compound; case; functional; remark; harmonic wavenumber [cm-1]
amorphous SiO2 slab bearing 4.1 OH per square nanometer of surface; "band of the C-C stretch of CH2 bonded to C and Si (mixed with the C-C stretch of CH3 bonded to C; rock of CH3 bonded to C; one mode per cell) at the reacting site before the step O-H* + O-Si(nPr)Cl2* → (O)2Si(nPr)Cl* + HCl (earlier: Si(nPr)Cl3 binds at O-H and loses Cl as HCl), slab model with a cell area of 1.5 nm²"; PBEsol; "such values missed their lab check in r2SCAN+rVV10; one small patch, and a learned potential made the glass"; 891